Computed values

## Y2Hf3TiRh6 [I4mm]
SevenNet-0 (machine-learned potential) results
Γ-point frequency of the computational cell's topmost phonon branch: 178.1 cm^-1
YHf2Rh3–YTi2Rh3 mixing energy (P4/mmm endmembers as reference): 7.015 meV/atom

## W [Im-3m]
WC results
calculated band gap: 0.00 eV
experiment: band gap = 0 eV (a metal, no gap)

## RbAuC2 (110) [P4/mmm], 12.6 Å film
HSE06 results
IP: 5.36 eV

## SrCuInSe3 (010) [P21/m], 8.1 Å film
r2SCAN results
CBM depth below vacuum: 3.57 eV